DFT results

Within rev-vdW-DF2, CC(C)O(ads) on Mo(321) (remark: this method missed its lab check) is found to have a formation energy (against CH4(g), H2O(g) and H2(g)) of 2.72 eV. Within CCSD(T)//PBE0-D3(BJ), the gas-phase reaction BBr3(NH3) → BBr3 + NH3 is found to have a bond dissociation enthalpy at 298 K of 111.3 kJ/mol. Within DFT (r2SCAN), an In atom (bonded to 6 O; 2.66 Å from the defect) at interstitial H (charge -1; as a hydroxyl; nearest metals In at 2.6 Å, Ga at 2.7 Å, In at 2.7 Å, In at 2.7 Å and In at 2.8 Å) in amorphous In-Ga-Zn oxide (In:Ga:Zn = 10:1:1) (remark: not checked against measurements; a learned potential made the glass; it may ionize in a larger cell; metals trap two of the electrons, and in HSE06 such forms are almost never as stable as charge +1; without the cell's charged background, about 0.2 eV higher per unit of positive charge; with the core hole its sign may differ) is found to have an initial-state In 1s binding-energy shift (relative to its element's mean in the defect-free film) of 0.14 eV and an initial-state In 1s binding-energy shift (relative to the same atom without the defect) of -0.10 eV. Within hybrid DFT (HSE06), a single Mo atom adsorbed on a suspended 2H-MoTe2 monolayer (remark: the same atoms are lower as another defect; such values missed their lab check) is found to have a transition level above valence band (+1/0) of 0.84 eV, a transition level below conduction band (+1/0) of 0.73 eV and a transition level relative to the vacuum level (+1/0) of -4.37 eV.